Compound & Symmetry & Case & Method & Remark & Result & experiment \\
\hline
Ba2ZrTiO6 & Fm-3m & +2% biaxial strain in the (001) plane & rigid-ion Morse (force field) & without LO-TO splitting & top optical phonon 835 cm-1 & - \\
zinc-blende GaN & F-43m & -1.2% biaxial strain in the (001) plane & PBEsol & - & static permittivity 10.3 & unstrained GaN (zincblende, F-43m): static permittivity 9.4 (300 K) \\